Computed values

DFT-r2SCAN run on a-InGaZnO₄ model prepared by cooling at 3 K/ps, O atom (bonded to 1 In, 2 Ga and 1 Zn; 3.58 Å from the defect) at an O vacancy (charge 0; the missing O was bonded to 2 Ga and 1 Zn; nearest metals Zn at 1.4 Å, Ga at 1.6 Å, Ga at 2.6 Å, Ga at 3.2 Å and Zn at 3.5 Å) (remark: not checked against measurements; a learned potential made the glass; with the core hole its sign may differ) finished: initial-state chemical shift of the O 1s binding energy from its mean in the defect-free film = 0.20 eV, initial-state chemical shift of the O 1s XPS binding energy from the same atom's defect-free value = 0.21 eV
DFT-r2SCAN run on amorphous InGaZnO_x (In/Ga/Zn molar ratio 2/2/1), O atom (neighbours Zn at 2.04 Å (which has 4 O), In at 2.06 Å (5 O), In at 2.25 Å (5 O), Zn at 2.27 Å (4 O); 2.63 Å from the defect) at interstitial H (charge -1; as H on metal; nearest metals Ga at 1.7 Å, Zn at 1.7 Å, In at 3.0 Å, Ga at 3.0 Å and In at 3.2 Å) (remark: not checked against measurements; a learned potential made the glass; usually not the lowest form at this charge; includes a lasting rearrangement of the glass; without the cell's charged background, about 0.2 eV higher per unit of positive charge; with the core hole its sign may differ) finished: initial-state chemical shift of the O 1s binding energy from its mean in the defect-free film = -0.08 eV, initial-state chemical shift of the O 1s XPS binding energy from the same atom's defect-free value = 0.59 eV
DFT-r2SCAN run on amorphous InGaZnO_x (In/Ga/Zn molar ratio 5/1/3), O atom (bonded to 2 In and 1 Ga; 3.67 Å from the defect) at interstitial H (charge +1; as a hydroxyl; nearest metals Zn at 2.4 Å, In at 2.5 Å, In at 2.8 Å, In at 3.0 Å and In at 3.1 Å) (remark: not checked against measurements; a learned potential made the glass; without the cell's charged background, about 0.2 eV higher per unit of positive charge; with the core hole its sign may differ) finished: initial-state chemical shift of the O 1s binding energy from its mean in the defect-free film = -0.14 eV, initial-state chemical shift of the O 1s XPS binding energy from the same atom's defect-free value = -0.30 eV
DFT-r2SCAN run on amorphous InGaZnO_x (In/Ga/Zn molar ratio 1/1/2), O atom (bonded to 1 Ga and 2 Zn; 3.35 Å from the defect) at an O vacancy holding one H (charge -1; as H on metal; the missing O was bonded to 1 In, 1 Ga and 2 Zn; nearest metals Zn at 1.9 Å, Zn at 1.9 Å, In at 2.5 Å, Ga at 2.9 Å and In at 3.4 Å) (remark: not checked against measurements; a learned potential made the glass; it may ionize in a larger cell; metals trap two of the electrons, and in HSE06 such forms are almost never as stable as charge +1; includes a lasting rearrangement of the glass; without the cell's charged background, about 0.2 eV higher per unit of positive charge; with the core hole its sign may differ) finished: initial-state chemical shift of the O 1s binding energy from its mean in the defect-free film = 0.23 eV, initial-state chemical shift of the O 1s XPS binding energy from the same atom's defect-free value = 0.05 eV
DFT-r2SCAN run on amorphous InGaZnO_x (In/Ga/Zn molar ratio 1/2/1), O atom (bonded to 1 In and 2 Ga; 3.07 Å from the defect) at an O vacancy holding two H (charge +2; as one H on metal and a hydroxyl; the missing O was bonded to 1 In, 2 Ga and 1 Zn; nearest metals Zn at 1.8 Å, In at 2.0 Å, Ga at 2.4 Å, Ga at 2.8 Å and Ga at 3.2 Å) (remark: not checked against measurements; a learned potential made the glass; includes a lasting rearrangement of the glass; without the cell's charged background, about 0.2 eV higher per unit of positive charge; with the core hole its sign may differ) finished: initial-state chemical shift of the O 1s binding energy from its mean in the defect-free film = 0.08 eV, initial-state chemical shift of the O 1s XPS binding energy from the same atom's defect-free value = 0.22 eV
DFT-r2SCAN run on non-crystalline Ga-Zn oxide of metal composition Ga:Zn = 1:1, O atom (bonded to 1 Ga and 3 Zn; 2.98 Å from the defect) at interstitial H (charge -1; as H on metal; nearest metals Zn at 1.6 Å, Ga at 2.6 Å, Zn at 2.6 Å, Zn at 3.0 Å and Ga at 3.1 Å) (remark: not checked against measurements; a learned potential made the glass; usually not the lowest form at this charge; without the cell's charged background, about 0.2 eV higher per unit of positive charge; with the core hole its sign may differ) finished: initial-state chemical shift of the O 1s binding energy from its mean in the defect-free film = 0.19 eV, initial-state chemical shift of the O 1s XPS binding energy from the same atom's defect-free value = -0.17 eV
DFT-r2SCAN run on amorphous In-Ga-Zn oxide (In:Ga:Zn = 2:1:1), O atom (neighbours Ga at 1.83 Å (which has 4 O), In at 2.19 Å (5 O), In at 2.21 Å (6 O), In at 2.58 Å (6 O)), defect-free, quenched sample 5 (remark: not checked against measurements; a learned potential made the glass) finished: initial-state chemical shift of the O 1s binding energy from its mean in the defect-free film = -0.07 eV
DFT-r2SCAN run on amorphous InGaZnO_x (In/Ga/Zn molar ratio 10/1/1), O atom (bonded to 4 In; 3.75 Å from the defect) at an O vacancy (charge +2; the missing O was bonded to 4 In; nearest metals In at 2.3 Å, In at 2.4 Å, In at 2.4 Å, In at 2.8 Å and In at 3.4 Å) (remark: not checked against measurements; a learned potential made the glass; without the cell's charged background, about 0.2 eV higher per unit of positive charge; with the core hole its sign may differ) finished: initial-state chemical shift of the O 1s binding energy from its mean in the defect-free film = -0.28 eV, initial-state chemical shift of the O 1s XPS binding energy from the same atom's defect-free value = -0.24 eV
DFT-r2SCAN run on amorphous InGaZnO_x (In/Ga/Zn molar ratio 3/1/2), O atom (bonded to 1 In, 1 Ga and 1 Zn; 3.33 Å from the defect) at interstitial H (charge -1; as H on metal; nearest metals Zn at 1.7 Å, In at 2.0 Å, Ga at 2.9 Å, Zn at 2.9 Å and Zn at 3.2 Å) (remark: not checked against measurements; a learned potential made the glass; usually not the lowest form at this charge; without the cell's charged background, about 0.2 eV higher per unit of positive charge; with the core hole its sign may differ) finished: initial-state chemical shift of the O 1s binding energy from its mean in the defect-free film = 0.05 eV, initial-state chemical shift of the O 1s XPS binding energy from the same atom's defect-free value = 0.13 eV
DFT-r2SCAN run on Ga₂O₃ with an amorphous structure, O atom (bonded to 3 Ga; 3.30 Å from the defect) at an O vacancy holding one H (charge -1; as H on metal; the missing O was bonded to 3 Ga; nearest metals Ga at 1.3 Å, Ga at 1.6 Å, Ga at 2.6 Å, Ga at 3.5 Å and Ga at 3.5 Å) (remark: not checked against measurements; a learned potential made the glass; metals trap two of the electrons, and in HSE06 such forms are almost never as stable as charge +1; without the cell's charged background, about 0.2 eV higher per unit of positive charge; with the core hole its sign may differ) finished: initial-state chemical shift of the O 1s binding energy from its mean in the defect-free film = -0.54 eV, initial-state chemical shift of the O 1s XPS binding energy from the same atom's defect-free value = -0.68 eV
DFT-r2SCAN run on amorphous InGaZnO_x (In/Ga/Zn molar ratio 1/4/1), O atom (bonded to 2 Ga and 2 Zn; 3.61 Å from the defect) at interstitial H (charge -1; as H on metal; nearest metals Ga at 1.6 Å, Ga at 2.9 Å, Ga at 3.1 Å, In at 3.2 Å and In at 3.2 Å) (remark: not checked against measurements; a learned potential made the glass; usually not the lowest form at this charge; includes a lasting rearrangement of the glass; without the cell's charged background, about 0.2 eV higher per unit of positive charge; with the core hole its sign may differ) finished: initial-state chemical shift of the O 1s binding energy from its mean in the defect-free film = 0.63 eV, initial-state chemical shift of the O 1s XPS binding energy from the same atom's defect-free value = 0.00 eV
DFT-r2SCAN run on amorphous Ga-Zn oxide (Ga:Zn = 2:1), O atom (bonded to 1 Ga and 3 Zn; 3.99 Å from the defect) at an O vacancy holding one H (charge +1; as H on metal; the missing O was bonded to 2 Ga and 2 Zn; nearest metals Ga at 1.8 Å, Zn at 2.1 Å, Ga at 2.4 Å, Zn at 2.6 Å and Ga at 3.4 Å) (remark: not checked against measurements; a learned potential made the glass; without the cell's charged background, about 0.2 eV higher per unit of positive charge; with the core hole its sign may differ) finished: initial-state chemical shift of the O 1s binding energy from its mean in the defect-free film = -0.35 eV, initial-state chemical shift of the O 1s XPS binding energy from the same atom's defect-free value = -0.07 eV
DFT-r2SCAN run on non-crystalline In-Zn oxide of metal composition In:Zn = 1:3, O atom (bonded to 1 In and 3 Zn; 3.00 Å from the defect) at an O vacancy holding one H (charge +1; as H on metal; the missing O was bonded to 1 In and 3 Zn; nearest metals Zn at 2.0 Å, Zn at 2.0 Å, In at 2.4 Å, Zn at 2.4 Å and Zn at 3.2 Å) (remark: not checked against measurements; a learned potential made the glass; without the cell's charged background, about 0.2 eV higher per unit of positive charge; with the core hole its sign may differ) finished: initial-state chemical shift of the O 1s binding energy from its mean in the defect-free film = 0.38 eV, initial-state chemical shift of the O 1s XPS binding energy from the same atom's defect-free value = 0.17 eV
DFT-r2SCAN run on amorphous In-Ga-Zn oxide (In:Ga:Zn = 2:1:2), O atom (bonded to 3 In; 3.33 Å from the defect) at interstitial H (charge -1; as a hydroxyl; nearest metals Zn at 2.6 Å, In at 2.7 Å, In at 2.7 Å, Zn at 2.9 Å and In at 2.9 Å) (remark: not checked against measurements; a learned potential made the glass; it may ionize in a larger cell; metals trap two of the electrons, and in HSE06 such forms are almost never as stable as charge +1; without the cell's charged background, about 0.2 eV higher per unit of positive charge; with the core hole its sign may differ) finished: initial-state chemical shift of the O 1s binding energy from its mean in the defect-free film = -0.12 eV, initial-state chemical shift of the O 1s XPS binding energy from the same atom's defect-free value = 0.18 eV